Computed values

[r2SCAN] aluminium (space group #225), one nitrogen atom captured by a single vacancy, equilibrated vacancies, P_NH3 = P_H2 = 1 bar, provided no compound phase forms (remark: not checked against measurements; a site further from the vacancy may bind it more; beyond the dilute limit, so only a formal value): log10 of the nitrogen solubility (atoms per host atom) at 800 °C = -0.3
[r2SCAN] magnesium monoxide, magnesium-vacancy-assisted migration of magnesium-site nickel, path: the lowest for long-range travel, charge -2 (remark: a rival form or path lies close; the supercell may bias an open shell's anisotropy; not checked against measurements): migration energy Em at ΔV/V0 = -1.5% (hydrostatic) = 2.135 eV, migration energy Em at ΔV/V0 = +1.5% (hydrostatic) = 1.971 eV, Em at -2% biaxial (001) in-plane strain, most favourable orientation = 2.109 eV, Em at +2% biaxial (001) in-plane strain, most favourable orientation = 1.792 eV, migration energy at -1% strain under uniaxial stress along [110], most favorable orientation = 2.056 eV, migration energy at +1% strain under uniaxial stress along [110], most favorable orientation = 1.921 eV
[HSE06 ΔSCF on r²SCAN+rVV10 geometries] α-cristobalite SiO2(101) with 4.9 Q³ silanols/nm², surface O atom (bonded to H, and to C of the adsorbate; accepting an H bond from O, donating an H bond to O; 1.3 Å above the adsorbate-free surface's top heavy atom) beside reacted butanal (turned into C4H9O2 (with OH from the slab, on Si)), areal coverage of 0.61 per square nanometer (remark: its lab check passed, but had no case like this; other products may be lower): O 1s binding energy (referenced to the vacuum level of the adsorbate-free surface, calibrated to one measured line) = 538.50 eV, O 1s BE shift from the substrate signal = 0.54 eV
[ωB97M-V//ωB97X-D3(BJ)] the gas-phase dissociative ionization e⁻ + Co(O)H → CoO + H⁺ + 2 e⁻ (remark: not checked against measurements): thermochemical onset at 0 K = 15.87 eV
[r2SCAN] •C≡Si3 center with H added close to the SiO2/4H-SiC{0001} interface, 0.9 Å deep in 4H-SiC, interface 2, C-face (000-1) 4H-SiC/SiO2 (remark: one site in one model; a lower structure may be missing; the same calculation in HSE06 missed its lab check): passivation reaction energy referenced to H2 molecules, with the Fermi level at midgap of 4H-SiC (negative = exothermic) = -1.95 eV
[LDA on r²SCAN geometries] boron monoarsenide (space group #216), coherent twin boundary with (111) as the twin plane, rotation twin, 2% biaxial tensile strain in the plane: electron potential-energy step across the fault, towards the cation face = -0.036 eV
[LDA] monoclinic (P21/c) ZrO2 with Sc on 3.12% of the cation sites and Ta on 3.12% of the cation sites, stress-free, one quasi-random Zr30ScTaO64 cell (remark: not checked against measurements): energy difference from the polar Pca2_1 phase, E − E(Pca2_1) = -40.6 meV per formula unit
[r²SCAN+rVV10] wurtzite-structure AlN with 33.3% of its cation sites occupied by Lu, (0001) epitaxial film, -2% biaxial strain, alloy modeled by one Al32Lu16N48 SQS (remark: not checked against measurements): lattice constant a = 3.245 angstrom, cell parameter c = 5.221 angstrom